Calculated properties

- monoclinic YAM (P21/c, no. 14): DFT-HSE06 calculated smallest direct band-gap energy Eg,dir 6.09 eV
- hexagonal Pd4SiSr (P6/mmm, no. 191), (10-10) facet: DFT-r2SCAN specific surface energy 1.29 J/m^2
- rhombohedral CsMo6Te7 (R-3, no. 148): DFT-r2SCAN net spin moment 0.00 μB/atom
- MAX-phase CGaTa2: DFT-r2SCAN ΔEf -0.58 eV/atom
- Bi2O3 (P-421c): r2SCAN+rVV10 G 34 GPa, modulus of elasticity 80 GPa; vs experiment: Bi2O3 (β (tetragonal)): Young's modulus 90 GPa (490 nm film on fused quartz, (021) oriented, nanoindentation)
- tetragonal Ba2OTe (P4/nmm, no. 129): DFT-r2SCAN bulk modulus 38 GPa
- triclinic GeK2OS2 (P-1, no. 2): DFT-r2SCAN calculated energy gap 3.34 eV
- monoclinic BaIn2P2 (P21/m, no. 11): DD-RSH-CAM with spin-orbit coupling calculated energy gap 0.95 eV